Computed values

Fe4P4Ta3V in #6 by MS1 (remark: doubtful: it includes the strain energy of another functional's geometry) → formation energy referenced to the Pnma phases of VFeP and TaFeP 4.071 meV atom⁻¹